{"compound": "RhCuAl4", "space_group": "I422", "method": "GGA-PBEsol", "E_f [eV/atom]": -0.44}